a Ga vacancy near the interface of Al2SiO5 on GaN(0001), 6.1 Å into the GaN from interface 1, the Ga face, (0001), of GaN against Al2SiO5, at a site bonded to 4 N | HSE06 hybrid DFT (remark: one site in one model; the defect moves or rebonds away from this site; not converged with the cell's size; an unsure charge correction; this method missed its lab check; includes rebonding) | vertical charge transition level above the GaN VBM (charge +4 → +3) 1.40 eV | Franck-Condon shift in the final state of the +4 → +3 charge transition 1.08 eV | vertical charge transition level above the GaN VBM (charge +3 → +4) -0.47 eV | Franck-Condon shift in the final state of the +3 → +4 charge transition 0.79 eV | total mass-weighted displacement, +4/+3 7.0 amu^½ Å